First-principles data

r2SCAN run on La2PdGa12 [P4/nbm] finished: imaginary part of the interband dielectric function at 0.5 eV = 85, imaginary part of the interband dielectric function at 0.75 eV = 52, imaginary part of the interband dielectric function at 1 eV = 41, imaginary part of the interband dielectric function at 1.25 eV = 38, imaginary part of the interband dielectric function at 1.5 eV = 31, imaginary part of the interband dielectric function at 2 eV = 26
r2SCAN run on tetragonal Sr₂ScAu₄Ga₃ [P4̄m2] finished: average Sr Bader charge = 1.42 e, average Sc Bader charge = 1.53 e, average Au Bader charge = -1.23 e, average Ga Bader charge = 0.19 e